First-principles data

We ran r2SCAN+rVV10 on In3SbTe2 (#71) and found that its density is 6.92 g/cc, its energy above the convex hull of competing phases is 43 meV/atom, its atomization energy per atom is 2.94 eV per atom and its DOS(EF) is 0.27 per eV per atom.
When LiCaN (#62) is calculated with optB86b-vdW, the density is 2.40 g/cc and the energy above the convex hull of competing phases is -39 meV/atom.
We ran r²SCAN on NaTi2N3 (#164) and found that its density is 4.20 g/cc and its atomization energy per atom is 5.64 eV per atom.
When MgCdZn2S4 (#121) is calculated with r2SCAN+rVV10, the density is 3.83 g/cc, the energy above the convex hull of competing phases is 32 meV/atom and the atomization energy per atom is 3.43 eV per atom.
When RbPd3O6 (#12) is calculated with r²SCAN, the density is 5.02 g/cc, the energy above the convex hull of competing phases is -5 meV/atom and the atomization energy per atom is 3.74 eV per atom.
We ran r²SCAN on Tm6MnGe2S14 (P3) and found that its density is 5.85 g/cc and its energy above the convex hull of competing phases is 15 meV/atom.
We ran r²SCAN on PbZrO4 (#88) and found that its density is 8.24 g/cc, its energy above the convex hull of competing phases is 47 meV/atom and its atomization energy per atom is 5.62 eV per atom.
We ran r²SCAN on Y2Ge (#189) and found that its density is 5.36 g/cc, its energy above the convex hull of competing phases is 38 meV/atom, its atomization energy per atom is 4.83 eV per atom and its DOS(EF) is 0.32 per eV per atom.
When Ba2La2ZnW2O12 (R-3) is calculated with r²SCAN, the density is 7.60 g/cc, the energy above the convex hull of competing phases is 4 meV/atom and the atomization energy per atom is 6.31 eV per atom.
We ran r2SCAN+rVV10 on AlSe (#160) and found that its density is 3.52 g/cc, its energy above the convex hull of competing phases is 11 meV/atom and its atomization energy per atom is 4.04 eV per atom.
We ran r2SCAN+U on SrNi4O8 (R-3m) and found that its density is 4.50 g/cc and its energy above the convex hull of competing phases is 38 meV/atom.
We ran r²SCAN on LaTi4Se8 (#166) and found that its density is 4.90 g/cc, its energy above the convex hull of competing phases is 29 meV/atom, its atomization energy per atom is 4.81 eV per atom and its DOS(EF) is 0.57 per eV per atom.
When TbZnSbO (P4/nmm) is calculated with r²SCAN, the density is 7.68 g/cc and the energy above the convex hull of competing phases is 9 meV/atom.
When Mg2CdZn2S5 (#119) is calculated with r²SCAN, the density is 3.43 g/cc, the energy above the convex hull of competing phases is 26 meV/atom and the atomization energy per atom is 3.42 eV per atom.
We ran r²SCAN on ScAl2Ge2 (#164) and found that its density is 4.23 g/cc, its energy above the convex hull of competing phases is 13 meV/atom, its atomization energy per atom is 4.17 eV per atom and its DOS(EF) is 0.36 per eV per atom.
We ran r²SCAN on La2Sn2O7 (Fd-3m) and found that its density is 6.75 g/cc, its energy above the convex hull of competing phases is -120 meV/atom and its atomization energy per atom is 5.93 eV per atom.
When Mg2InN (#194) is calculated with r²SCAN, the density is 4.35 g/cc, the energy above the convex hull of competing phases is 55 meV/atom, the atomization energy per atom is 3.22 eV per atom and the DOS(EF) is 0.26 per eV per atom.
We ran r²SCAN on Hf4ON (#14) and found that its density is 13.49 g/cc, its energy above the convex hull of competing phases is 41 meV/atom, its atomization energy per atom is 7.13 eV per atom and its DOS(EF) is 0.43 per eV per atom.
When Y4BS3 (#65) is calculated with r²SCAN, the density is 4.58 g/cc, the energy above the convex hull of competing phases is 9 meV/atom, the atomization energy per atom is 5.82 eV per atom and the DOS(EF) is 0.25 per eV per atom.
We ran r²SCAN on ScHfPd6 (P63/mmc) and found that its density is 11.36 g/cc, its energy above the convex hull of competing phases is 19 meV/atom, its atomization energy per atom is 5.25 eV per atom and its DOS(EF) is 0.21 per eV per atom.
When MgCrTi(PO4)3 (R3c) is calculated with r2SCAN+U, the density is 3.17 g/cc and the energy above the convex hull of competing phases is 4 meV/atom.
We ran r2SCAN+rVV10 on AgCd2AlS4 (#31) and found that its density is 4.41 g/cc, its energy above the convex hull of competing phases is -2 meV/atom and its atomization energy per atom is 3.58 eV per atom.
We ran r2SCAN+D4 on HfS3 (#11) and found that its density is 5.52 g/cc and its energy above the convex hull of competing phases is -32 meV/atom. In the lab, it shows a density of 5.7 g/cm³.
We ran r2SCAN+rVV10 on Hf2ZrN4 (#63) and found that its density is 10.05 g/cc, its energy above the convex hull of competing phases is -4 meV/atom and its atomization energy per atom is 7.44 eV per atom.
When AlO(OH) (#31) is calculated with r²SCAN, the density is 3.54 g/cc, the energy above the convex hull of competing phases is 26 meV/atom and the atomization energy per atom is 5.37 eV per atom. In the lab, it shows a density of 3.533 g/cm³ (δ).
We ran r²SCAN on Mg4Pt2Cd (#166) and found that its density is 7.73 g/cc, its energy above the convex hull of competing phases is -5 meV/atom, its atomization energy per atom is 3.39 eV per atom and its DOS(EF) is 0.34 per eV per atom.
We ran r2SCAN+rVV10 on BaS2 (#15) and found that its density is 3.82 g/cc, its energy above the convex hull of competing phases is 6 meV/atom and its atomization energy per atom is 4.48 eV per atom. As measured, it has a density of 3.84 g/cm³ (YbS2 type, single crystal, X-ray density, X-ray diffraction).
We ran r2SCAN+rVV10 on BiNiSe (#216) and found that its density is 9.15 g/cc, its energy above the convex hull of competing phases is 295 meV/atom, its atomization energy per atom is 3.37 eV per atom and its DOS(EF) is 0.32 per eV per atom.
We ran r2SCAN+rVV10 on SrBi4S7 (Cm) and found that its density is 6.02 g/cc, its energy above the convex hull of competing phases is 36 meV/atom and its atomization energy per atom is 3.57 eV per atom.
When Hg2Cd2ZnTe5 (#119) is calculated with r2SCAN+rVV10, the density is 6.61 g/cc, the energy above the convex hull of competing phases is 11 meV/atom and the atomization energy per atom is 2.18 eV per atom.
We ran r²SCAN on FeCo4Ga (P3m1) and found that its density is 8.73 g/cc, its energy above the convex hull of competing phases is 33 meV/atom, its atomization energy per atom is 4.54 eV per atom and its DOS(EF) is 0.69 per eV per atom.
We ran r2SCAN+rVV10 on NbSeSCl2 (C2/m) and found that its density is 4.04 g/cc, its energy above the convex hull of competing phases is 1 meV/atom and its atomization energy per atom is 4.26 eV per atom.